Calculated properties

formula  symmetry  case  theory  result
BiInO3  Pnma  (100) surface, 12.2 Å film  GGA-PBE  mean distance to the nearest neighbour 2.169 Å; distance between the film's outermost nuclei 11.03 Å; shortest distance between two atoms 2.102 Å
rock-salt BaTe  Fm-3m  (110) surface, 14.8 Å film  GGA-PBEsol  mean distance to the nearest neighbour 3.394 Å; distance between the film's outermost nuclei 12.27 Å; shortest distance between two atoms 3.345 Å
TiAl3-type Ga3Nb  -  (100) surface plane, 7.5 Å slab  GGA-PBEsol  mean distance to the nearest neighbour 2.661 Å; distance between the film's outermost nuclei 5.962 Å; shortest distance between two atoms 2.611 Å
AlInPSb  P3m1  (11-20) surface plane, 6.4 Å slab  GGA-PBE  mean distance to the nearest neighbour 2.516 Å; distance between the film's outermost nuclei 5.214 Å; shortest distance between two atoms 2.351 Å
fergusonite YNbO4  C2/c  (010) surface, 5.5 Å film  GGA-PBEsol  mean distance to the nearest neighbour 1.905 Å; distance between the film's outermost nuclei 4.626 Å; shortest distance between two atoms 1.840 Å
NiCoB2  Amm2  (010) surface plane, 4.4 Å slab  GGA-PBE  mean distance to the nearest neighbour 1.929 Å; distance between the film's outermost nuclei 2.847 Å; shortest distance between two atoms 1.767 Å
TiSiC2  P63mc  (11-20) surface plane, 4.8 Å slab  GGA-PBEsol  mean distance to the nearest neighbour 1.863 Å; distance between the film's outermost nuclei 3.287 Å; shortest distance between two atoms 1.786 Å
GaInS2  P3m1  two-dimensional (2D) nanosheet, 1-layer slab  PBE+D3(BJ)  mean distance to the nearest neighbour 2.444 Å; height between the outermost atoms 4.950 Å; lattice constant a 3.721 Å